Simulation summary

compound & case & functional & remark & dissolution energy (referenced to the free gas, negative if favorable) [eV] \\
\hline
porous OSG low-k dielectric (SiCOH) with Si:CH3 = 3:2 (represented by Si$_{27}$C$_{18}$O$_{45}$H$_{54}$) & one Xe atom, lowest-energy site in one cell, centered 3.23 Å from the nearest atom of the pristine glass, shortest contact Xe–H 3.27 Å & rev-vdW-DF2 on r²SCAN+rVV10 geometries & not checked against measurements; the glass is a bond-switching model & -0.25 \\